DFT results

F/Si(111) (1 ML, one F on each top Si), Cl atom (in BCl2; bonded to B; one of 2 alike) of reacted BCl3 (split into BCl2F (with F from the slab, with no bond to the surface) and Cl (on Si)), coverage 0.87 per nm² by r²SCAN on r²SCAN+rVV10 geometries (remark: an idealized termination; other products may be lower) → net Bader charge of the chlorine atom in the ground state -0.69 e, Cl Bader charge (core-hole state, incl. hole charge) 0.09 e, core-hole-induced increase in the adsorbate's Bader electron count (overestimates CT) 0.11
OH-terminated m-ZrO2(-111) (4.5 bridging OH nm⁻²), surface Zr atom (bonded to 6 O, and to Cl of the adsorbate; 1.7 Å below the adsorbate-free surface's top heavy atom; one of 2 alike) beside intact adsorbed SiCl4, coverage 0.75 per nm² by r²SCAN ΔSCF on r²SCAN+rVV10 geometries (remark: its lab check passed, but had no case like this; partly dissociated, with a bond stretched by over 18%; its calibration, in a metal, may not carry over; a bond of the surface opens; less sure for a transition metal in a compound) → Zr 3d5/2 BE (vs. E_vac of the adsorbate-free surface, one-point calibration to experiment) 186.29 eV
lone Ir adatom on 1.5% biaxially compressed Ag(111) by PBEsol (remark: not checked against measurements; functionals disagree on its spin) → lowest hopping diffusion barrier 0.067 eV
reaction Ru(CH2CHCHCH2)(PhEt)* → Ru(cyclo[C(CHCH3)CHCHCHCHCH])(CH2CHCHCH2)* + H* on Ru(0001) precovered with 7.5 H per nm², 1.59 nm² cell, PhEt: ethylbenzene by rev-vdW-DF2 (remark: this method missed its lab check on clean surfaces' barriers; a bond is so stretched that an adsorbate may be little more than its pieces) → forward barrier E_a,fwd, referenced to the adsorbed reactant 0.45 eV
hexagonal lanthanum(III) oxide, C-for-La substitution (C_La), net spin 0 μB at charge +1 and 1 μB at charge 0 by r²SCAN (remark: one charge is never the lowest (negative U); the host also self-traps holes; from an extrapolated curve; such barriers missed their lab check, and real ones can be far lower) → ΔE_b for h⁺ capture (Marcus), initial charge state 0 2.28 eV
silicon dioxide (SiO2) (space group P4_12_12), α-cristobalite structure, in tension along [001], other stresses relaxed by RPBE → Cauchy stress at 1% tensile strain 0.49 GPa, Cauchy stress at 2.5% tensile strain 1.25 GPa
AlSb (space group F-43m), recoiling Al atom, bonded to 4 Sb, 144-atom cell at 0 K, kicked about 3° off [111], 3° from pointing at a bonded neighbour, on a line that passes 0.1 Å from the Sb atom 2.7 Å ahead, one trajectory after a recoil of 13.1 eV by RPBE on r²SCAN geometries (remark: not checked against measurements) → maximum potential energy along the trajectory relative to the perfect crystal 11.16 eV
bare Ir(111), Ti atom (bonded to 4 O, and to Ir of the surface) of intact adsorbed Ti(OMe)4, coverage 0.98 per nm² by r²SCAN ΔSCF on r²SCAN+rVV10 geometries (remark: not checked against measurements; less sure for a transition metal in a compound) → core-level Ti 2p3/2 binding-energy shift (relative to Ti bonded to 4 O in gaseous Ti(OMe)4, after adding the adsorbate-free surface's work function) -1.58 eV, initial-state part of the Ti 2p3/2 shift (relative to Ti bonded to 4 O in gaseous Ti(OMe)4, after adding the adsorbate-free surface's work function) 1.60 eV, final-state (screening) part of the Ti 2p3/2 shift (relative to Ti bonded to 4 O in gaseous Ti(OMe)4, after adding the adsorbate-free surface's work function) -3.18 eV
reaction Si3H8* → SiH3SiH2SiH2* + H* on Si-terminated PtSi(011) (axes b < a < c) precovered with 3.8 CH2CHCH2 per nm², 1.58 nm² cell by optB88-vdW//rev-vdW-DF2 (remark: the same calculation in rev-vdW-DF2 missed its lab check on clean surfaces' barriers; the saddle has no imaginary mode on a rigid slab; it binds differently on the clean surface) → transition-state destabilisation relative to the clean surface, both energies referenced to the gas (positive = less stable) 0.42 eV
gallium(III) arsenide (GaAs), S–Be defect pair (S_As–Be_Ga), charge 0, atom: Be with 1 S at 2.29 Å and 3 As at 2.30 Å, part of the defect by r²SCAN ΔSCF (remark: such values missed their lab check, which had only other elements; one k-point can split like atoms by about 0.3 eV; functionals differ on Be's initial-state shifts) → initial-state component of the Be 1s XPS chemical shift, referenced to beryllium substituting for gallium in the -1 charge state 0.68 eV, core-hole screening contribution to the Be 1s binding-energy shift with respect to substitutional Be_Ga with charge -1 0.16 eV
InGaZnO4 quenched into the amorphous state at 3 K ps⁻¹, O atom (neighbours In at 2.09 Å (which has 6 O), In at 2.10 Å (5 O), In at 2.11 Å (6 O)), defect-free, quenched sample 8, 1 eV broadening, energy scale calibrated to ZnO's measured peak by LAK with a full core hole on r²SCAN geometries (remark: such values missed their lab check; a learned potential made the glass) → O K-edge absorption onset at a cross section of 0.25 Mb 531.50 eV, O K-edge absorption centroid position in the 528–548 eV window 538.20 eV, E_peak (O K-edge XAS, peak 1 of 3) 533.1 eV, hν at the 2nd of 3 O K-edge absorption maxima 538.6 eV, E_peak (O K-edge absorption, peak 3 of 3) 544.8 eV
4H-SiC (space group P63mc), B on Si's site next to Cl on C's site, 4H polytype, charge -1, spin 1/2, on the hexagonal site of C and the quasi-cubic site of Si, about C1 symmetry, nucleus: Si with 4 C at 1.88 to 1.90 Å, 2.67 Å from the atom with the most spin by r²SCAN on HSE06 geometries (remark: the isotropic part lacks core polarization) → Fermi-contact hyperfine coupling a for silicon-29 -8.16 MHz, ²⁹Si dipolar hyperfine coupling T (A∥ = a_iso + 2T) -1.50 MHz
atomic Cl adsorbed on Si-terminated MnP-type RhSi(011) (axes b < a < c) precovered with 7.6 Cl per nm², 1.58 nm² cell by rev-vdW-DF2 → shortest interfacial Cl–Si bond, adsorbate Cl to surface Si 2.07 Å
zinc-blende ZnS(110), with one H2S for each top Zn, a third of them split into SH and H, gain peak (mostly the S-H stretch of weakly hydrogen-bonded SH bonded to Si and Zn) in the infrared difference spectrum (after less before, reacting groups only, field normal to the surface, 20 cm-1 line width) of the step S-H* + SiMe3(NMe2) → S-SiMe3* + HNMe2, 1.2 nm² cell by r²SCAN+rVV10 (remark: the product may have lower forms) → vibrational frequency in the harmonic approximation 2604 cm⁻¹
cleavage of iodine from surface-bound SiI3N(CH3)2, with SiI2N(CH3)2 and I both staying adsorbed, on Mo5Si3(110) terminated by silicon by RPBE//rev-vdW-DF2 (remark: no saddle was found on the path) → maximum energy along the proposed reaction path, relative to the gas-phase reactant 0.33 eV
the gas-phase protolysis MoH2(EtCp)2 + HCl → MoH(EtCp)2Cl + H2 by ωB97X-D3(BJ) → Δ_rS(298 K, 1 bar) -29.5 J/(mol K), change in zero-point energy on reaction -5.8 kJ/mol